Calculated properties

formula  case  theory  closest vanadium–tellurium distance, charge state 0 [Å]  V displacement from the ideal lattice site, charge state 0 [Å]
alpha-GeTe  vanadium dopant on a germanium site  r2SCAN+rVV10  2.85  0.23